Calculated properties

compound	space group	method	remark	formation energy [eV/atom]
ZnHf₅	No. 65	r²SCAN	-	-0.01
In₂Au₃Pd₂Ni₂	No. 8	PBEsol	-	-0.20
In₂Al₂SbTe₃	No. 44	PET-MAD-S 1.6 (machine-learned potential)	-	-0.27
ordered MgHfSb₀.₇₅As₀.₂₅	No. 38	HSE06	-	-0.51
TaHf₂Ge₂	No. 127	optB86b-vdW	doubtful: it includes the strain energy of another functional's geometry	-0.65
La4Ni5PtMn2Si8	I-42m	PBEsol	-	-0.81
MgZn3Se2Te2	Cm	LDA	doubtful: it includes the strain energy of another functional's geometry	-0.59
ordered Ba₃Al₀.₅Ga₁.₅GeSi	No. 1	PBEsol	-	-0.51
Os₂W₅CrS₈	No. 1	MACE-MPA-0 (machine-learned potential)	-	-0.19
Ga₄YLaCa₂Si₃Ge	No. 8	PBEsol	-	-0.60
HfCu2Si2	I4/mmm	PET-MAD-S 1.6 (machine-learned potential)	-	-0.40
Rh3Cu	R-3m	PBEsol	-	0.04